Simulation summary

[HISS] cadmium tin sulfide (CdSnS2) [P4/mmm, #123], Cd_i^×, cell size N_atoms = 32: density of states within about 0.4 eV of the Fermi level = 0.169 states/eV per atom